Simulation summary

Formula, Symmetry, System, Method, Remark, Result
solid Ni(C7H14NS2)2 (C7H14NS2 has SMILES CCCCN(CC)C(=S)[S-]), -, "molecular crystal, SG P21/c, 2 f.u./primitive cell", rev-vdW-DF2, "this method missed its lab check on differences between like compounds; probably too high, as the crystal has no thermal expansion or disorder; a very soft mode may overstate the entropy and pressure", entropy change from crystal to vapour at 298 K and a pressure of 1 bar 309 J/(mol K)
Zn-substituted polar orthorhombic Hf0.5Zr0.5O2 with Zn on 9.38% of cation sites and 4.69% of the O sites vacant to compensate it, -, "stress-free, one Zr15Hf14Zn3O61 SQS, monodomain, 1 = long axis, 3 = polarization direction with fluorite as the nonpolar reference", PBEsol, not checked against measurements; linear only in small strains, e33 piezoelectric coefficient -0.91 C/m²; e31 piezoelectric coefficient -0.17 C/m²; e32 piezoelectric coefficient -1.10 C/m²; e15 piezoelectric coefficient 0.19 C/m²; e24 piezoelectric coefficient 0.77 C/m²
"Ti-site co-substituted α-PbO2-type TiO2 (1 Be + 2 Ta, 16-f.u. cell)", -, "lowest-energy config. found, stress σ = 0", LDA, the same calculation in r2SCAN+rVV10 missed its lab check; the rutile cell is partly reconstructed; the rutile cell can't hold a distortion that may lower it; the α-PbO2-type cell is partly reconstructed; these methods wrongly put other TiO2 phases below rutile; the α-PbO2-type cell's phonons weren't tested, total energy referenced to the rutile polymorph -12.9 meV per formula unit
BaTiO3(001) slab in the tetragonal P4mm phase between two O-terminated RuO2(110) contacts held at equal potential, -, "11 cation planes thick, ending in TiO2, rutile RuO2 strained to fit the film, abrupt single-domain model, planes counted from the interface that the polarization points away from", r2SCAN+rVV10, not checked against measurements, out-of-plane polar cation–anion displacement δz in cation plane 7 0.08 Å; out-of-plane polar cation–anion displacement δz in cation plane 8 0.06 Å; out-of-plane polar cation–anion displacement δz in cation plane 9 0.08 Å; out-of-plane polar cation–anion displacement δz in cation plane 10 0.05 Å; out-of-plane polar cation–anion displacement δz in cation plane 11 0.02 Å
NH3 on acac-precovered Ru(0001) (2.5 acac/nm²), -, "1.59 nm² cell, acac: acetylacetonate", rev-vdW-DF2, -, adsorbate net charge from Bader charge analysis 0.18 e; Δφ on adsorption -0.05 eV; highest adsorbate normal-mode frequency (harmonic approximation) 3221 1/cm
bare Cu(111), -, "reaction RuCp2 → C10H9Ru* + H* (by C-H scission; RuCp2 = bis(cyclopentadienyl)ruthenium) at a full inhibitor layer of ethanol (bound by EtOH → C2H5O* + ½ H2; 4.7 per nm²), 1.48 nm² cell, gas at 10 Pa", transition-state theory on rev-vdW-DF2//r2SCAN+rVV10, "not checked against measurements; an unconfirmed saddle; assumes that the H is carried off; the inhibitors move aside, over an unknown barrier; with estimated vibrations", "log₁₀ of the net reaction rate per surface site (s⁻¹) at 150 °C, side reactions ignored -15.2; log₁₀ of the net reaction rate per surface site (s⁻¹) at 250 °C, side reactions ignored -12.2; log₁₀ of the net reaction rate per surface site (s⁻¹) at 350 °C, side reactions ignored -10.2"
gaseous ReO(NMe2)⁻, -, "doublet, anion of: (dimethylamido)oxorhenium", PBE0-D3(BJ)//ωB97X-D3(BJ), -, ΔE_elec (quartet − doublet) 0.23 eV
HCl adsorbed on bare Co(0001), -, "coverage 1.19 per nm², intact", rev-vdW-DF2, "at best metastable, as a reacted form is lower in r2SCAN+rVV10", minimum Cl-Co distance between adsorbate Cl and surface Co 2.63 Å
reaction 3 MoO2Cl2(g) + 4 CO(g) → Mo(s) + 2 MoOCl3(g) + 4 CO2(g), -, -, rev-vdW-DF2, "this method missed its lab check, putting depositions too far uphill", "electronic energy change of the reaction, ΔE -2.40 eV; thermodynamic driving force as ΔG of reaction at 200 °C, each gas at 1 bar -1.30 eV; thermodynamic driving force as ΔG of reaction at 300 °C, each gas at 1 bar -1.12 eV; thermodynamic driving force as ΔG of reaction at 400 °C, each gas at 1 bar -0.95 eV"
interstitial O in amorphous Ga-Zn oxide (Ga:Zn = 5:1), -, "at a site where it rests at charge 0 as a peroxide ion, with O bonded to Zn at 2.05 Å, Ga at 2.11 Å, Ga at 2.34 Å, and O bonded to Ga at 1.83 Å", r2SCAN, "a learned potential made the glass; not checked against measurements, and a related check on crystals missed; the RPA puts such levels lower in energy; one site in one model", trap depth Ec − Et (2-/0) 1.39 eV
gas-phase dissociation ZnMe(hmds)⁺ → ZnMe⁺ + hmds, -, hmds: bis(trimethylsilyl)amido, ωB97M-V//ωB97X-D3(BJ), not checked against measurements, energy of dissociation at 0 K 3.39 eV
β-silicon nitride, P63/m, "nitrogen-site carbon, N Wyckoff position 2c (on the triad axis), defect charge: 0, unpaired electrons: 1, mean over directions", r2SCAN + T-matrix and Boltzmann transport, this method missed its lab check; leaves out scattering by the defect's spin or reorientation; this method makes the pure crystal's conductivity far too high, "kL (300 K, defect conc. 1e17 cm⁻³) 205 W m-1 K-1; lattice thermal conductivity (LTC) with 1 × 10^18 defects/cm^3 at T = 300 K 205 W m-1 K-1; lattice thermal conductivity at 300 K for a defect concentration of 1 × 10¹⁹ cm⁻³ 202 W m-1 K-1; lattice thermal conductivity κL (300 K, 1e20 defects/cm³) 180 W m-1 K-1; phonon heat conductivity for 1 × 10²¹ defects per cubic centimeter at 300 K 110 W m-1 K-1"
gas-phase DEA reaction e⁻ + IF → I + F⁻, -, -, r2SCAN-D4//ωB97X-D3(BJ), not checked against measurements, minimum energy thermochemically required for the reaction at 0 K -0.60 eV
gaseous IrCp(PH3), -, name: (cyclopentadienyl)(phosphine)iridium, ωB97M-V//ωB97X-D3(BJ), "the singlet is spin-contaminated, so the true gap is probably about twice this", ΔE_elec(singlet − triplet) 0.21 eV
substitutional Nb at the Ti site 1.0 Å below the Si-terminated C54-TiSi2(111) surface, -, axis convention a < b < c, RPBE on rescaled rev-vdW-DF2 geometries, the same calculation in rev-vdW-DF2 missed its lab check on pure metals; the clean surface is partly reconstructed, formation energy of substitutional Nb on the Ti site (referenced to the elemental solids) 0.15 eV
aqueous-phase scission of the Si-C linkage by HF2⁻ in the SiF3-CH3 cluster representing an organosilicate low-κ dielectric, -, "associative attack at 1 molar etchant, with 3 more water molecules included explicitly", ωB97M-V/SMD//B3LYP-D4, this method missed its lab check, Gibbs free energy of the product complex relative to the separated reactants at 25 °C -95.4 kJ/mol
diamond cubic silicon, Fd-3m, "interstitial zinc, defect charge +1, electron spin 1/2, local symmetry close to Td", r2SCAN on HSE06 geometries, probably depends on the cell's size, net spin magnetization summed over all Si sites 0.82 electrons; net spin magnetization summed over all Zn sites 0.18 electrons
gas-phase reaction Mg(OAc)2 → Mg(OAc) + OAc, -, -, a collision-limit estimate on PBE0-D3(BJ), not checked against measurements, log10 of an upper bound on the high-pressure rate constant in s⁻¹ at 200 °C -36.0; log10 of an upper bound on the high-pressure rate constant in s⁻¹ at 300 °C -26.1; log10 of an upper bound on the high-pressure rate constant in s⁻¹ at 400 °C -19.1
amorphous Ga2O3, -, "O atom (bonded to 4 Ga at 1.84 to 2.25 Å), defect-free, quenched sample 2", LAK on r2SCAN geometries, such values missed their lab check; a learned potential made the glass, electric quadrupole coupling constant C_Q of the O-17 nucleus 4.18 MHz
t-phase Hf0.5Zr0.5O2 (space group P42/nmc) with 3.12 cation% C, -, "fully relaxed, single Zr16Hf15CO64 SQS", HSE06, "not checked against measurements; the tetragonal cell is distorted, and is tetragonal only on average", shortest lattice parameter of the pseudocubic cell 5.082 Å; intermediate edge length of the pseudocubic cell 5.094 Å; longest cell edge in the pseudocubic setting 5.219 Å
α-quartz SiO2(0001) surface with 9.7 geminal OH groups per nm², -, "etch step (*O)SiCl3 + HCl(g) + H2O(g) → *OH + H2O(g) + SiCl4(g) (HCl breaking the last Si-O back bond, with H2O as the proton's relay; once the site has reacted with 1 HCl), simulation box with 1.44 nm² in-plane area", r2SCAN+rVV10, -, "energy of the highest occupied state of the initial slab, referenced to vacuum -8.04 eV; energy of the lowest unoccupied state of the initial slab, referenced to vacuum -1.72 eV; slab HOMO energy vs. vacuum after reaction, with any gas-phase product removed -8.14 eV; position of the slab's lowest empty electronic level after the step and loss of any gaseous product (vacuum level set to zero) -1.89 eV"
the reaction Ir(acac)3(g) + SiH2Cl2(g) → IrSi(s) + 3/2 CH3CHCH2(g) + 3 CH2CO(g) + 3/2 C2H4(g) + 3/2 CO2(g) + 2 HCl(g), -, acac: acetylacetonate, optB88-vdW//rev-vdW-DF2, "this method missed its lab check, putting depositions too far uphill", "electronic energy change of the reaction, ΔE 5.39 eV; thermodynamic driving force as ΔG of reaction at 200 °C, each gas at 1 bar -1.10 eV; thermodynamic driving force as ΔG of reaction at 300 °C, each gas at 1 bar -2.31 eV; thermodynamic driving force as ΔG of reaction at 400 °C, each gas at 1 bar -3.52 eV"
clean MgO(100), -, "O atom (bonded to 2 H, and to Mg of the surface; donating an H bond to O) of intact adsorbed H2O, θ = 0.71 nm⁻²", r2SCAN ΔSCF on r2SCAN+rVV10 geometries, not checked against measurements, "O 1s XPS peak shift in binding energy, referenced to O with 2 bonded H neighbours in H2O vapour -1.99 eV; initial-state component of the O 1s binding energy shift with respect to O coordinated by 2 H atoms in gaseous H2O -0.02 eV; final-state relaxation contribution to the O 1s chemical shift from oxygen bonded to 2 hydrogen atoms in the free H2O molecule -1.97 eV"
(111) surface of iridium with 25% of its fcc hollows occupied by oxygen in a 2×2 superstructure, -, "surface Ir atom (bonded to H and 9 Ir; 1.2 Å below the adsorbate-free surface's top heavy atom) beside reacted PH3 (split into HP (on Ir and O), OH (with O from the slab, with no bond to the surface) and H (on Ir)), θ = 0.98 nm⁻²", r2SCAN on r2SCAN+rVV10 geometries, other products may be lower, "Q_Bader of Ir (ground state) -0.03 e; net Bader charge of the core-ionized iridium atom, core-hole charge included -0.19 e"
Si-O hydrolysis step in acidic wet etching of SiO2 (modeled by the Si(OH)3-OSi(OH)3 cluster) with aqueous H3O⁺, -, "1 further explicit water, etchant at 1 mol/L, associative path", ωB97M-V/SMD//B3LYP-D4, "this method missed its lab check; with so few waters the separated reactants lie too high, so the etchant seems too reactive", "ΔE_elec of the reactant complex vs. separated reactants -42.9 kJ/mol; electronic energy of the first transition state (Si–O bond formation with hydrogen transfer) with respect to the isolated reactants 16.1 kJ/mol; electronic energy change on forming the intermediate adduct from the isolated reactants 14.4 kJ/mol; relative electronic energy of transition state 2 (Si-O scission and H transfer, separated reactants as zero) 28.5 kJ/mol; product complex (PC) electronic energy relative to infinitely separated reactants -22.7 kJ/mol"
t-Hf0.5Zr0.5O2:Ca (P42/nmc) with 3.12% Ca on the cation sublattice and 1.56% charge-compensating V_O on the O sublattice, -, "on a (111) polar-phase template at +1% epitaxial strain, in its own energetically favored orientation, one Zr16Hf15CaO63 quasirandom configuration", r2SCAN+rVV10, -, Ca effective coordination number 6.7; average bond length of Ca 2.325 Å; Hf effective coordination number 6.4; average bond length of Hf 2.127 Å; Zr effective coordination number 6.6; average bond length of Zr 2.150 Å
homogeneous gas-phase silylation step RhCl(PF3)2 + Si2H6 → Rh(SiH3)(PF3)2 + SiH3Cl, -, -, ωB97M-V//ωB97X-D3(BJ), not checked against measurements; a far lower saddle may exist, enthalpy of the singlet transition state for step 1 of 2 relative to the separated reactants at 298 K -86.2 kJ/mol
gaseous Mo(PMe3)2⁻, -, "sextet, anion of: bis(trimethylphosphine)molybdenum", PBE0-D3(BJ)//ωB97X-D3(BJ), "the doublet is spin-contaminated, so the true gap may differ much; a ground state's spin is unsure; more diffuse functions might bind the anion more; the ion is at best metastable", "doublet–sextet electronic energy gap, E(doublet) − E(sextet) 0.43 eV"
wurtzite AlN doped with 50% Sc on the cation sites, -, "(0001) film, εxx = εyy = +1%, single SQS cell (Al24Sc24N48)", HSE06 on r2SCAN+rVV10 geometries, this method missed its lab check, calculated bandgap (counting any defect levels) 3.10 eV
monoclinic hafnium oxide, -, "hafnium-site phosphorus, charge +1, atom: Hf with 6 O at 1.97 to 2.24 Å, 4.0 Å from the defect", PBEsol ΔSCF on r2SCAN geometries, "such values missed their lab check, which had only other elements; the frozen core may make Hf's shifts 10 to 20% too large", Hf 4f XPS chemical shift relative to the defect-free host 0.20 eV
α-AlF3(01-12) with one added AlF3 unit, -, "reaction Al* + F* + CH3SH(g) → Al(SCH3)* + HF(g) at the added Al atom (originally bonded to 5 F), 1.92 nm² cell", r2SCAN+rVV10, not checked against measurements, reaction energy of the ligand's uptake 0.63 eV
clean TiN(100), -, "RuO4 adsorbed on a full inhibitor layer of pyrrole (bound by pyrrole → C4H4N* + ½ H2; 3.9 per nm²), 1.78 nm² of surface per supercell", transition-state theory on optB88-vdW//r2SCAN+rVV10, "not checked against measurements; the inhibitors move aside, over an unknown barrier; with estimated vibrations", "Ea(molecular desorption, 250 °C) in the Arrhenius rate law 4.86 eV; log10(k_des/s⁻¹) for molecular desorption at 150 °C -40.1; log10(k_des/s⁻¹) for molecular desorption at 250 °C -29.0; log10(k_des/s⁻¹) for molecular desorption at 350 °C -21.5"